Calculated properties

We ran r2SCAN+rVV10 on Zr5ZnSb2 (C2) and found that its net magnetization is 0.00 Bohr magnetons per atom.